Computed values

Within HSE06 on r2SCAN geometries, a Ga atom (bonded to 4 O at 1.81 to 1.87 Å) in amorphous Ga-Zn oxide (Ga:Zn = 1:1) (defect-free, quenched sample 5) (remark: such values missed their lab check; a learned potential made the glass) is found to have a ⁷¹Ga QCC (C_Q) of 16.3 MHz.

a N3≡Ga• dangling bond near the SiO2/Al0.25Ga0.75N polar-face interfaces (0.6 Å into the Al0.25Ga0.75N from interface 1, the metal face, (0001), of Al0.25Ga0.75N against SiO2, total charge 0, reaction: among the atoms of Ga• + HCl, a step that breaks Ga-Cl, Ga-H, Ga-O and Cl-H and forms Al-Cl and O-H) was studied in DFT-HSE06 (remark: one path at one site in one model; not checked against measurements), where its EFS − EIS equals -1.00 eV.

Within r2SCAN ΔSCF on r2SCAN+rVV10 geometries, an F atom (bonded to Ti of the surface; one of 2 alike) of reacted XeF2 (split into Xe (with no bond to the surface) and 2 × F (on Ti)) on hydroxylated anatase TiO2(001), with 4.7 terminal OH per nm² (coverage 0.78 per nm²) (remark: not checked against measurements; the real surface's full reconstruction is left out; other products may be lower) is found to have a F 1s binding energy shift relative to F bonded to Xe in gas-phase XeF2 of -1.94 eV, a F 1s CLS in the initial-state approximation, relative to F bonded to Xe in isolated XeF2 molecules of -0.29 eV and a F 1s core-level shift minus its initial-state part, relative to F bonded to Xe in gas-phase XeF2 of -1.65 eV.

the dissociation of adsorbed Ni(CH2CHCH2) into adsorbed Ni(CH2CHCH) and H on Ni/Si-terminated NiSi(010) (b < a < c setting) was studied in harmonic transition-state theory on r2SCAN+rVV10//rev-vdW-DF2 (remark: the same calculation in rev-vdW-DF2 missed its lab check on barriers), where its log10 of the forward rate constant in s⁻¹ at 200 °C equals 5.8, its log10 of the forward rate constant in s⁻¹ at 300 °C equals 7.0, its log10 of the forward rate constant in s⁻¹ at 400 °C equals 7.9 and its log10 of the reverse rate coefficient in s⁻¹ per surface site at 300 °C, for unit coverages of the reacting species equals 7.3.

Be on B's site next to C on N's site in BN in F-43m (charge -1, C3v symmetry, atom: the defect's C, with 3 B and 1 Be as neighbours) was studied in PBEsol at r2SCAN's lattice, where its highest local vibrational mode (LVM) frequency with only this atom allowed to move equals 974 cm⁻¹.

Within CCSD(T)//ωB97X-D3(BJ), the gas-phase reaction between ZrF4 and GeH3 yielding ZrF3 and GeH3F by abstraction (remark: the same calculation in ωB97M-V missed its lab check on transition metals' reaction enthalpies) is found to have a heat of reaction ΔH at 298 K of 123.5 kJ mol⁻¹.

S-adsorbed Ru(10-10) (θ = 17.4 S/nm², initially adsorbate-free surface) (periodic surface cell, 0.92 nm² in area) was studied in r2SCAN+rVV10 (remark: a rebuilt layer, which a real surface needn't reach; r2SCAN+rVV10's magnetism here may be an artefact), where its mean Bader charge of lifted surface Ru bonded to 4 S from the added atoms, before modification equals -0.04 e, its mean Bader charge of lifted surface Ru bonded to 4 S from the added atoms, after modification equals 0.60 e, its average length of the intact Ru–Ru back bonds before surface modification, for a lifted surface Ru that binds 4 added S equals 2.675 angstrom and its average length of the intact Ru–Ru back bonds after surface modification, for a lifted surface Ru bonded to 4 added S equals 3.009 angstrom.

an AbbA BaC-stacked antiparallel bilayer of CdI2-type ZnCl2 on GaS (anion positions in capital letters, lowest plane first, strained to remove the lattice mismatch) was studied in rev-vdW-DF2 (remark: not checked against measurements), where its calculated Eg equals 2.48 eV.